Formula	System	Method	Remark	O K-edge XAS onset shift vs. the same atom in the defect-free structure [eV]	O K-edge absorption centroid shift relative to the same atom without the defect [eV]
a-InGaZnO (In:Ga:Zn = 2:1:3)	O atom (of a hydroxyl; neighbours Zn at 2.06 Å (which has 4 O), In at 2.28 Å (5 O), In at 2.38 Å (5 O); H at 0.981 Å; 0.98 Å from the defect) at interstitial H (charge +1; as a hydroxyl; nearest metals Zn at 2.4 Å, In at 2.7 Å, In at 2.7 Å, Zn at 2.9 Å and Zn at 3.0 Å)	r²SCAN with a full core hole	such values missed their lab check; a learned potential made the glass	1.70	0.64
amorphous ternary oxide containing indium and gallium in a mole ratio of 1 to 5	O atom (neighbours Ga at 1.87 Å (which has 4 O), Ga at 1.88 Å (4 O), Ga at 1.97 Å (4 O); 1.99 Å from the defect) at an O vacancy (charge +2; the missing O was bonded to 1 In and 2 Ga; nearest metals Ga at 2.1 Å, Ga at 2.3 Å, In at 2.4 Å, Ga at 3.1 Å and Ga at 3.2 Å)	LAK with a full core hole on r²SCAN geometries	such values missed their lab check; a learned potential made the glass; includes a lasting rearrangement of the glass	0.35	-0.11
amorphous ternary oxide containing indium and gallium in a mole ratio of 2 to 1	O atom (neighbours Ga at 1.88 Å (which has 4 O), In at 2.13 Å (5 O), In at 2.23 Å (5 O), In at 2.53 Å (6 O); 1.82 Å from the defect) at an O vacancy (charge +2; the missing O was bonded to 1 In and 2 Ga; nearest metals Ga at 2.1 Å, Ga at 2.2 Å, In at 2.3 Å, Ga at 3.2 Å and In at 3.5 Å)	LAK with a full core hole on r²SCAN geometries	such values missed their lab check; a learned potential made the glass	0.45	-0.47
amorphous ternary oxide containing indium and zinc in a mole ratio of 1 to 5	O atom (neighbours Zn at 2.03 Å (which has 4 O), In at 2.15 Å (5 O), In at 2.21 Å (5 O), In at 2.28 Å (6 O); 2.7 Å from the defect) at an O vacancy (charge 0; the missing O was bonded to 1 In and 3 Zn; nearest metals Zn at 1.7 Å, Zn at 1.8 Å, Zn at 2.1 Å, In at 2.2 Å and Zn at 2.9 Å)	LAK with a full core hole on r²SCAN geometries	such values missed their lab check; a learned potential made the glass; it may ionize in a larger cell	-0.20	0.03
low-density a-InGaZnO<sub>4</sub> (ρ = 5.24 g/cm³)	O atom (neighbours Zn at 1.91 Å (which has 3 O), Ga at 1.91 Å (3 O), Zn at 1.92 Å (4 O), Zn at 2.11 Å (4 O); 2.74 Å from the defect) at an O vacancy (charge 0; the missing O was bonded to 1 In, 1 Ga and 1 Zn; nearest metals In at 1.4 Å, Ga at 1.4 Å, Zn at 2.6 Å, Zn at 3.4 Å and Zn at 3.5 Å)	r²SCAN with a full core hole	such values missed their lab check; a learned potential made the glass	-0.44	0.09
a-InGaZnO (In:Ga:Zn = 1:1:2)	O atom (neighbours Ga at 1.95 Å (which has 4 O), Zn at 2.05 Å (4 O), Ga at 2.14 Å (3 O), Ga at 2.19 Å (5 O); 2.92 Å from the defect) at an O vacancy (charge 0; the missing O was bonded to 2 Ga and 1 Zn; nearest metals Ga at 1.5 Å, Ga at 1.8 Å, Ga at 3.2 Å, Zn at 3.3 Å and Zn at 3.4 Å)	r²SCAN with a full core hole	such values missed their lab check; a learned potential made the glass; includes a lasting rearrangement of the glass	-0.11	-0.26
amorphous ternary oxide containing gallium and zinc in a mole ratio of 2 to 1	O atom (neighbours Ga at 1.89 Å (which has 4 O), Ga at 1.91 Å (4 O), Ga at 1.96 Å (5 O); 2.47 Å from the defect) at an O vacancy (charge +2; the missing O was bonded to 3 Ga; nearest metals Ga at 2.2 Å, Ga at 2.2 Å, Ga at 2.8 Å, Ga at 3.3 Å and Zn at 3.4 Å)	LAK with a full core hole on r²SCAN geometries	such values missed their lab check; a learned potential made the glass; includes a lasting rearrangement of the glass	-0.33	-0.14
amorphous Ga<sub>2</sub>O<sub>3</sub>	O atom (of a hydroxyl; neighbours Ga at 1.85 Å (which has 4 O), Ga at 1.93 Å (5 O); H at 1.021 Å; 1.02 Å from the defect) at interstitial H (charge +1; as a hydroxyl; nearest metals Ga at 2.3 Å, Ga at 2.3 Å, Ga at 2.5 Å, Ga at 2.5 Å and Ga at 3.1 Å)	r²SCAN with a full core hole	such values missed their lab check; a learned potential made the glass	1.39	1.17